{"compound": "wurtzite GaAs", "space_group": "P6₃mc, No. 186", "experiment": "GaAs (F-43m): Young's modulus 117 GPa; GaAs (phase not stated): shear modulus 46.6 GPa (isotropic average)", "method": "MACE-MPA-0 (machine-learned potential)", "shear modulus (Hill average) [GPa]": 31.75, "Young's modulus (Hill average) [GPa]": 82.07, "elastic constant C11 [GPa]": 110.8, "elastic constant C12 [GPa]": 50.30, "elastic constant C13 [GPa]": 32.56, "elastic constant C33 [GPa]": 140.6}
{"compound": "tetragonal Ti₂Pt₂GeSi", "space_group": "P4̄m2, No. 115", "method": "PET-OMat-S (machine-learned potential)", "shear modulus (Hill average) [GPa]": 63.60, "Young's modulus (Hill average) [GPa]": 168.1, "elastic constant C11 [GPa]": 254.6, "elastic constant C12 [GPa]": 88.14, "elastic constant C13 [GPa]": 128.8, "elastic constant C33 [GPa]": 214.4}